| compound | symmetry | method | ΔEf [eV per atom] | observed |
|---|---|---|---|---|
| KAg3Cd(CN)6 | P312 | r2SCAN meta-GGA | 0.20 | - |
| Na2LaIO6 | P21 | DFT (PBE) | -1.65 | - |
| Ge1 I4 Zn1 | Pm | r²SCAN+D4 | -0.46 | - |
| PbFCl-type gadolinium oxybromide | - | DFT (PBE) | -2.90 | - |
| potassium sulphate (K2SO4) | Pnma | r²SCAN+rVV10 | -2.10 | formation enthalpy -342.66 kcal/mol (II, 298 K) |
| Br7 I7 Si6 | P1 | r²SCAN+D4 | -0.56 | - |
| Fe4 Th1 Y1 | F-43m | r2SCAN meta-GGA | 0.06 | - |
| Bi1 Br1 Ca1 Cl1 | R-3m | r²SCAN+rVV10 | -1.86 | - |
| Mg1 Mn1 Te2 | P4/nmm | r2SCAN meta-GGA | -0.75 | - |
| PdUO4 | P21/c | r2SCAN meta-GGA | -2.31 | - |
| beryllium chloride (BeCl2) | Ia-3d | r2SCAN meta-GGA | -1.54 | BeCl2 (α): formation enthalpy -490.4 kJ/mol (298 K) |
| orthorhombic nickel germanide | Pnma | r²SCAN+rVV10 | -0.28 | - |
| C1 Cl1 Lu1 N2 | Cmmm | DFT (PBE) | -1.14 | - |
| B2 VFe | - | DFT (PBE) | -0.14 | - |
| Cr2 Fe3 Ge2 | R3m | r2SCAN meta-GGA | 0.04 | - |
| F12 K1 Pr1 Zr2 | R-3m | DFT (PBE) | -3.71 | - |